First-principles data

## ordered HfSe0.5S1.5 (space group P-3m1), hole transport
r2SCAN with spin–orbit coupling results
remark: The undoped crystal's own electrons and holes change the coefficient by 10 μV/K or more up to 10¹⁸ per cm³ at 900 K, and the second set's often at heavier doping and lower temperature too. Those values hang on the gap, and on giving electrons and holes the same relaxation time. r2SCAN usually makes a gap too narrow. HSE06 gives these bands a gap of 1.44 eV
absolute Seebeck coefficient S(T = 600 K) at doping level N = 1e+18 cm⁻³: 655 uV/K
absolute Seebeck coefficient S(T = 600 K) at doping level N = 1e+19 cm⁻³: 457 uV/K
absolute Seebeck coefficient S(T = 600 K) at doping level N = 1e+20 cm⁻³: 261 uV/K
absolute Seebeck coefficient S(T = 600 K) at doping level N = 1e+21 cm⁻³: 89 uV/K

## half-Heusler NbIrGe (space group F-43m), n-type conduction
HSE06 with spin–orbit coupling results
absolute Seebeck coefficient S(T = 600 K) at doping level N = 1e+18 cm⁻³: -522 uV/K
absolute Seebeck coefficient S(T = 600 K) at doping level N = 1e+19 cm⁻³: -326 uV/K
absolute Seebeck coefficient S(T = 600 K) at doping level N = 1e+20 cm⁻³: -148 uV/K
absolute Seebeck coefficient S(T = 600 K) at doping level N = 1e+21 cm⁻³: -59 uV/K

## Ag1 Al3 As2 Te2 (space group P-4m2), n-type conduction
HSE06 with spin–orbit coupling results
absolute Seebeck coefficient S(T = 600 K) at doping level N = 1e+18 cm⁻³: -509 uV/K
absolute Seebeck coefficient S(T = 600 K) at doping level N = 1e+19 cm⁻³: -312 uV/K
absolute Seebeck coefficient S(T = 600 K) at doping level N = 1e+20 cm⁻³: -132 uV/K
absolute Seebeck coefficient S(T = 600 K) at doping level N = 1e+21 cm⁻³: -79 uV/K

## ZnGa2Te3Se (space group P1), holes
r2SCAN with spin–orbit coupling results
absolute Seebeck coefficient S(T = 600 K) at doping level N = 1e+18 cm⁻³: 543 uV/K
absolute Seebeck coefficient S(T = 600 K) at doping level N = 1e+19 cm⁻³: 350 uV/K
absolute Seebeck coefficient S(T = 600 K) at doping level N = 1e+20 cm⁻³: 188 uV/K
absolute Seebeck coefficient S(T = 600 K) at doping level N = 1e+21 cm⁻³: 80 uV/K